First-principles data

Q: What does harmonic transition-state theory on r2SCAN+rVV10//rev-vdW-DF2 give for the surface step BH$_2$OC(CH$_3$)(CHC(CH$_3$)(O))* → BHOC(CH$_3$)(CHC(CH$_3$)(O))* + H* on the Ir(211) surface (remark: the same calculation in rev-vdW-DF2 missed its lab check on barriers; the path may not begin at the reactant's pose; no saddle, as the path falls straight to the products)?
A: The log10 of the backward rate constant in s⁻¹ (300 °C, per site at unit coverages) is 5.4 and the log10 of the reaction probability per collision from the gas (300 °C) is 0.0.

Q: What does harmonic transition-state theory on optB88-vdW//rev-vdW-DF2 give for the reaction Ru(Me-amd)* → Ru* + Me-amd* on Ru(10-15) precovered with 13.3 O per nm² (1.35 nm² cell, Me-amd: N,N'-dimethylacetamidinate) (remark: the same calculation in rev-vdW-DF2 missed its lab check on clean surfaces' barriers; the layer rearranges into a higher form than its reference, and a lower one may exist; the search may have missed a lower arrangement of the layer; no saddle, and the path may rise further; may be too fast, as any rise to the separated fragments isn't counted)?
A: The log10 of the backward rate constant in s⁻¹ (300 °C, per site at unit coverages) is 12.3.